Computed values

a bilayer of SnSSe (S-Sn-Se from the bottom) in AbC BaC stacking, sites lettered from the bottom, anions in capitals by DFT (LDA) (remark: not checked against measurements) → valence-band maximum (VBM) vs. vacuum above the slab -6.016 eV, conduction band edge E_c relative to the vacuum level on the upper side -5.296 eV
a bilayer of ZrSSe (Se-Zr-S from the bottom) on SnS2 in AbC AbC stacking, sites lettered from the bottom, anions in capitals, strained to a common lattice by DFT (LDA) (remark: not checked against measurements) → valence-band maximum (VBM) vs. vacuum above the slab -5.883 eV, conduction band edge E_c relative to the vacuum level on the upper side -5.538 eV
a parallel bilayer of CdI2-type ZnCl2 on PtS2 in AbC BcA stacking, sites lettered from the bottom, anions in capitals, strained to a common lattice by rev-vdW-DF2 with spin-orbit coupling (remark: not checked against measurements) → E_VBM relative to the top-surface vacuum level, at k = Γ + 0.33(K − Γ) -6.312 eV, fraction of the VBM probability density in layer 1 from the bottom 96 %, fraction of the VBM probability density in layer 2 from the bottom 4 %, CB minimum w.r.t. the vacuum above the top surface (k at 0.46 of Γ→M) -4.645 eV, layer 1 contribution to the CBM (layers counted from the bottom) 99 %, layer 2 contribution to the CBM (layers counted from the bottom) 1 %
an SnS-type monolayer of SiS, relaxed from a polar start by DFT-r2SCAN (remark: not checked against measurements; another form is lower than the polar one) → valence-band maximum (VBM) vs. vacuum above the slab -5.516 eV, conduction band edge E_c relative to the vacuum level on the upper side -3.877 eV
a 6-layer stack of MoS2 in AbA BcB CaC AbA CaC AbA stacking, sites lettered from the bottom, anions in capitals by HSE06 on r2SCAN+rVV10 geometries (remark: not checked against measurements) → E_v(Γ) vs. top-surface vacuum level -5.776 eV, fraction of the VBM probability density in layer 1 from the bottom 1 %, fraction of the VBM probability density in layer 2 from the bottom 7 %, fraction of the VBM probability density in layer 3 from the bottom 25 %, fraction of the VBM probability density in layer 4 from the bottom 39 %, fraction of the VBM probability density in layer 5 from the bottom 23 %
sheet of NbOI2-type TaOFCl, F side up and Cl side down, optimized after seeding polar displacements by HSE06 on r2SCAN+rVV10 geometries (remark: not checked against measurements; it has no polar well) → absolute S-point VBM position (referenced to the vacuum above) -6.882 eV, E_CBM at Y w.r.t. the vacuum above the top surface -5.262 eV
parallel bilayer of H-WTe2 on SnS2 in AbC BcB stacking, stacking listed bottom to top, anions in uppercase, layers strained to a common in-plane lattice constant by HSE06 on r2SCAN+rVV10 geometries (remark: not checked against measurements) → absolute K-point VBM position (referenced to the vacuum above) -5.064 eV, fraction of the VBM probability density in layer 1 from the bottom 0.00 %, fraction of the VBM probability density in layer 2 from the bottom 100 %, E_CBM(M) − E_vac (top side) -4.768 eV, layer 1 contribution to the CBM (layers counted from the bottom) 96 %, layer 2 contribution to the CBM (layers counted from the bottom) 4 %
SnS-type monolayer of PbSnSe2 (Sn and Se above, Pb and Se below), optimized after seeding polar displacements by DFT-r2SCAN (remark: not checked against measurements) → valence-band maximum (VBM) vs. vacuum above the slab -4.812 eV, conduction band edge E_c relative to the vacuum level on the upper side -3.384 eV